Calculated properties

When Ba2In7Mg12 (P-3, trigonal) is calculated with r2SCAN, the calculated bandgap energy is 0.00 eV. We ran r2SCAN+rVV10 on GePdTe4 (Cmc21, orthorhombic) and found that its magnitude of CQ(Ge) is 48.3 MHz and its highest Ge NQR frequency is 7.99 MHz. We ran r2SCAN with spin–orbit coupling on AsLaO3 (P21/m, monoclinic) and found that its spin-orbit-induced spin splitting in the valence band is 0.00 meV, its valence-band linear Rashba/Dresselhaus spin-splitting coefficient is 0.00 eV Å, its SOC-induced conduction-band spin splitting is 0.00 meV and its spin-splitting strength α in the conduction band is 0.00 eV Å. We ran HSE06 on CeLi2Se4Tm (P2/m, monoclinic) (remark: 4f levels left out) and found that its calculated bandgap energy is 2.40 eV. When Br6MgZn2 (C2/c, monoclinic) is calculated with r2SCAN+rVV10, the calculated direct band gap is 3.59 eV. We ran r2SCAN on YScZn3 (C2/m) and found that its Y 4d orbital occupancy per atom is 2.5, its Y 4d-band center vs. EF (occupied states) is -1.77 eV, its Sc 3d orbital occupancy per atom is 2.2, its Sc 3d-band center vs. EF (occupied states) is -1.49 eV, its Zn 3d orbital occupancy per atom is 9.9 and its Zn 3d-band center vs. EF (occupied states) is -7.40 eV. When MnRh3Sc2 (P-3m1, trigonal) is calculated with r2SCAN, the d ln M/d ln V is 0.37 and the hydrostatic bulk modulus is 157 GPa. We ran r2SCAN on the 121Sb Mössbauer parameters of ordered Hf0.5Zr0.5IrSb (Pm, monoclinic) and found that its average isomer shift relative to InSb is 2.71 mm/s.